Hf2SnS5Se (space group #156); HSE06+D3; mean electron effective mass: 0.50 electron masses
Rh3Co4Ag (space group #8); DFT (r2SCAN); density of states within about 0.2 eV of the Fermi level: 0.824 states/eV per atom; spin polarisation near the Fermi level: -34.68 %; largest spin moment on one atom: 2.131 μB
copper(III) fluoride (space group #12); LMBJ; largest spin moment on one atom: 1.368 μB
Ni3Si (space group Fm-3m), on the lattice of Mn3Si; DFT (r2SCAN); density of states within about 0.2 eV of the Fermi level: 0.670 states/eV per atom; mean Fermi velocity: 4.551 10⁵ m/s; largest spin moment on one atom: 0.000 μB
CFN (space group Pmmn); evGW@r2SCAN; computed smallest direct gap: 11.48 eV
Ti3Pt4Bi4 (space group I-42m), -1% biaxial strain in the (100) plane; evGW0@r2SCAN; computed smallest direct gap: 1.092 eV
Nb3Al4 (space group #139); TASK; density of states within about 0.2 eV of the Fermi level: 0.597 states/eV per atom
cadmium aluminate (space group #111); DFT (PBEsol); bulk modulus: 109 GPa
YLuBi (space group #129), at the lattice parameters of YLuSb; DFT (PBEsol); density of states within about 0.2 eV of the Fermi level: 0.736 states/eV per atom
NaLiGeTeO6 (space group #146); r2SCAN-L; computed smallest direct gap: 3.816 eV
CuS2TaO7 (space group Cmcm); r2SCAN+D3(BJ); onset of strong absorption (10 per μm): 4.203 eV; reflectance at 589 nm: 13.92 %; refractive index at 589 nm: 2.167; extinction coefficient at 589 nm: 0.199; refractive index at 193 nm: 1.755; extinction coefficient at 193 nm: 0.875
NiCr2TiO6 (space group R3); DFT (PBEsol); volume: 10 Å³ per atom
C11H20N2O3 (space group #1), external pressure of 2 GPa; rMS-RPBEl (remark: doubtful); hole mass (harmonic mean over directions): 4.835 m_e
ZrTe (space group P-6m2); WC; density of states within about 0.2 eV of the Fermi level: 0.167 states/eV per atom
MgPb2Sn3Te5Se (space group #8); WC; computed smallest direct gap: 0.715 eV
Ba2SrCu3As3 (space group #155); PET-OMat-S (machine-learned potential); volume: 25 Å³ per atom
SiSb4Se7 (space group #164); DFT (r2SCAN) (remark: doubtful: it includes the strain energy of another functional's geometry); formation energy: -0.2 eV per atom
GaSF (space group P3m1); rVV10; mean electron effective mass: 0.26 electron masses
TiS2, sheet, on the lattice of HfS2; DFT (LDA); electron affinity: 5.9 eV
Sr2CaMgCl8 (space group #65), +2% biaxial strain parallel to (100); hybrid DFT (HSE06); computed band gap: 6.1 eV
Zr2WTi2C5 (space group #160), R3m configuration, 25% heteroatomic pairs; hybrid DFT (HSE06); density of states within about 0.4 eV of the Fermi level: 0.177 states/eV per atom
Na2Co2TeO6 (space group C2/m); MACE-MPA-0 (machine-learned potential); shear modulus (Hill average): 30.84 GPa; Young's modulus (Hill average): 81.16 GPa; Poisson's ratio (Hill average): 0.316; longitudinal speed of sound in a polycrystal: 4.992 km/s; transverse speed of sound in a polycrystal: 2.590 km/s; elastic Debye temperature: 369.7 K
orthorhombic tridymite (silica) (space group #20); MS-B86bl; mean electron effective mass: 0.56 electron masses [measured: SiO2 (amorphous): electron mass 0.5 m_e (film, tunnelling effective mass, thermally grown thin oxide, Fowler-Nordheim tunnelling)]
h-boron nitride (space group #194), uniaxial strain ε = -1.2% along [1-100]; rev-vdW-DF2 (remark: doubtful); hole mass (harmonic mean over directions): 0.969 m_e